First-principles data

We ran r2SCAN+rVV10 on Mn-doped tetragonal (P42/nmc) ZrO2 with Mn on 6.25% of cation sites and compensating vacancies on 3.12% of O sites (zero external stress, random alloy modelled by one Zr30Mn2O62 SQS) and found that its effective coordination of Mn atoms is 5.2, its mean bond length around Mn is 2.141 Å, its effective coordination of Zr atoms is 6.7, its mean bond length around Zr is 2.153 Å, its effective coordination of O atoms is 3.4 and its mean bond length around O is 2.153 Å.